Computed values

- Ba3Mg4Cd2Bi6 in No. 12: r²SCAN modulus of rigidity 22 GPa, Young's modulus 55 GPa
- Mn2Pd3 in No. 139: r²SCAN modulus of rigidity 63 GPa, Young's modulus 166 GPa
- LaScHfO5 in P21: r²SCAN total magnetic moment per atom 0.00 μB per atom
- HfWO5 in No. 2: r2SCAN+rVV10 enthalpy of formation -2.96 eV per atom
- Bi2CuInO6 in C2/m: r2SCAN+rVV10 mean atomic volume 13.8 Å^3/atom
- SrMg4O5 in No. 59, no spin: r²SCAN mean atomic volume 10.8 Å^3/atom
- Bi6RhO12 in No. 148: r²SCAN total magnetic moment per atom 0.00 μB per atom
- SrMo2O5 in No. 8: r²SCAN largest local moment 0.63 Bohr magnetons, μ_0M 0.00 T, absolute DOS spin polarization at E_F 0.00 %
- CrFe3As3 in C2/m: r2SCAN+rVV10 total magnetic moment per atom 0.00 μB per atom
- zinc(II) oxide (ZnO) in No. 136: r²SCAN crystallographic density D_x 5.47 g/cm³, E_coh 3.76 eV per atom [experimental value: ZnO (P63mc): density 5.6 g/cm³ (pigment), cohesive energy 174 kcal/mol (four-coordinate structure)]
- Gd2SnO4 in No. 14: r2SCAN+rVV10 enthalpy of formation -3.02 eV per atom
- strontium fluorosilicate (SrSiF6) in No. 132: r²SCAN enthalpy of formation -3.78 eV per atom